- CaNiAgGe (space group P4/nmm): PBEsol formation energy -0.36 eV/atom